trigonal Ba<sub>3</sub>Hf<sub>2</sub>O<sub>9</sub>U (P-3m1, no. 164); r2SCAN+U; magnetic moment: 0.13 μB per atom
Zr8FeIr3 (C222); r²SCAN; magnetic moment: 0.00 μB per atom
La3Co2Sn4 (C2/m); r²SCAN; magnetic moment: 0.00 μB per atom
orthorhombic Cs<sub>3</sub>F<sub>6</sub>Ti (Immm, no. 71); r2SCAN+U; magnetic moment: 0.10 μB per atom
monoclinic FeIr<sub>8</sub>Rh<sub>2</sub> (C2/m, no. 12); r²SCAN; magnetic moment: 0.00 μB per atom
tetragonal GaNiSrZn<sub>2</sub> (P4/mmm, no. 123); r²SCAN; magnetic moment: 0.04 μB per atom
rhombohedral Co<sub>10</sub>CrGe<sub>5</sub>Mn<sub>4</sub> (R-3m, no. 166); r²SCAN; magnetic moment: 1.20 μB per atom
tetragonal AgO<sub>4</sub>Ru (I4<sub>1</sub>/a, no. 88); r²SCAN; magnetic moment: 0.00 μB per atom
triclinic Am<sub>3</sub>O<sub>7</sub>Sb (P-1, no. 2); r²SCAN; magnetic moment: 1.64 μB per atom
Ag5MnCl12 (C2/m); r2SCAN+rVV10; magnetic moment: 0.00 μB per atom
hexagonal B<sub>2</sub>Pu (P6/mmm, no. 191); r²SCAN; magnetic moment: 0.00 μB per atom
Ni6SnSi (P4/mmm); r²SCAN; magnetic moment: 0.04 μB per atom